Calculations on the (100) surface plane of Ta2CuO6 (Imm2) (11.3 Å film) with HSEsol yield an EA of 5.19 eV.
With HSE06 hybrid DFT, we obtain for an O-for-N substitution (O_{N}) (6-fold site) in Mg3BN3 (P4/mmm) (1 in 24) a calculated maximum gap around the Fermi energy of 1.139 eV and a calculated ε(lowest unoccupied) − ε(highest occupied) of 0.000 eV.
With HISS, we obtain for the (010) surface plane of WYO4 (C2/c) (10.9 Å film) (remark: doubtful: it includes the strain energy of another functional's geometry) a γ_surf of 0.53 J/m2.
Calculations on the (110) surface of ZrNi2Sn (Fm-3m) (6.6 Å film) with GGA-PBEsol yield a density of states N(E) averaged over approximately E_F ± 0.2 eV of 0.879 states/eV per atom.
Calculations on the (110) surface plane of CuNi3 (P4/mmm) (3.5 Å film) with HSE06 hybrid DFT (remark: doubtful: it includes the strain energy of another functional's geometry) yield a γ_surf of 1.34 J/m2.
With r2SCAN meta-GGA, we obtain for RuHfPb2O6 (I4/m) a density of states N(E) averaged over approximately E_F ± 0.2 eV of 0.293 states/eV per atom, a spin polarization near the Fermi level of -100 % and a largest single-site spin moment (m_max) of 1.236 μ_B.
With r2SCAN+D3(BJ), we obtain for a vanadium-for-Bi substitution (3-fold site) in laitakarite (Bi4Se3) (1 in 16) (remark: doubtful: the moment doesn't fit the electron count, so bands are partly filled on this k-mesh) a net spin magnetic moment per cell of 3.776 μ_B and a largest single-site spin moment (m_max) of 2.970 μ_B.
Calculations on Sn substituting for Ga in In3GaBi4 (P-43m) (1 in 4) with SG4 yield a density of states N(E) averaged over approximately E_F ± 0.4 eV of 0.469 states/eV per atom.
With HSE06 hybrid DFT, we obtain for the (11-20) surface plane of CuAg3Co2 (P3m1) (5.4 Å film) a density of states N(E) averaged over approximately E_F ± 0.2 eV of 0.260 states/eV per atom, a spin polarization near the Fermi level of -11.68 % and a largest single-site spin moment (m_max) of 2.059 μ_B.
With GGA-PBEsol, we obtain for a Na-for-Mg substitution (Na_{Mg}) (site 2 of 3) in Cd3Mg3Se2Te4 (P3m1) (1 in 9) a substitution energy of 1.48 eV.
With r2SCAN meta-GGA, we obtain for Y6CSe3S2 (C2/m) an a-axis length of 6.796 angstrom, a b-axis lattice constant of 11.75 angstrom, a c-axis lattice parameter of 6.937 angstrom, a density of 5.366 g/cm³, an average nearest-neighbor distance of 2.648 angstrom and an interaxial angle β in the conventional cell of 109.0 °.
With r2SCAN meta-GGA, we obtain for the (110) surface of In2AsSb (I-42d) (13.4 Å film) an ionization energy of 4.91 eV.
Calculations on a neutral La vacancy (V_{La}) in LaBaNO (Pmc2_1) (32-atom cell, from the pure elements) with GGA-PBEsol yield a formation enthalpy of 7.00 eV.
With GGA-PBEsol, we obtain for neutral Se on the Te site (Se_{Te}) (site 3 of 7) in Sn4Ge4SeTe7 (P1) (32-atom cell, from the pure elements) a formation enthalpy of -0.18 eV.
Calculations on a neutral Te-on-Ti antisite (7-fold site) in Ti2Te3 (R-3) (30-atom cell) with HISS yield a density of states N(E) averaged over approximately E_F ± 0.4 eV of 0.505 states/eV per atom.
When BaSiO3 (P212121) is measured, the formation enthalpy is -389.18 kcal/mol (298 K). Calculations on 9R-BaSiO3 with HSE06 hybrid DFT yield an E_form of -2.88 eV/atom.